formula & functional & remark & hole eff. mass (directional harmonic avg.) [m0] \\
\hline
β-quartz GeO$_{2}$ & TPSS & doubtful & 3.669 \\